TASK gives an interstitial K atom near the interface of a Si4O5N2 layer on Si(001) (0.3 Å into the Si from interface 2, bonded to 1 H + 2 N + 6 O at charge +1, bonded to 1 H + 2 N + 2 O + 2 Si at charge -1) (remark: one site in one model; a metastable level in HSE06; includes a wider rearrangement of the stack; the same calculation in HSE06 missed its lab check) a (0/-1) charge transition level above the Si VBM of 0.87 eV.

r2SCAN predicts that an interstitial H atom near the interface of a SiO2 layer on Si(111) (9.0 Å into the Si from interface 2, bonded to 2 Si at charge +1, bonded to 1 Si at charge -1) (remark: one site in one model; the same calculation in HSE06 missed its lab check) has a (+1/-1) charge transition level above the Si VBM of 0.59 eV.

HSE06 gives near-interface O vacancy in HfSiO4/Si(001) (d = 1.2 Å into a-HfSiO4 from the lower Si(001) interface (interface 2), site bonded to 1×Hf + 1×Si) (remark: one site in one model; one charge is only metastable; not converged with the cell's size; a lower structure may be missing; this method missed its lab check) a (+2/0) charge transition level above the Si VBM of -0.15 eV, an E_C − E_t (+2/0, Si) of 1.27 eV, an E_t − E_v (+2/0), a-HfSiO4 of 3.16 eV and a (+2/0) charge transition level below the CBM of amorphous HfSiO4 of 2.74 eV.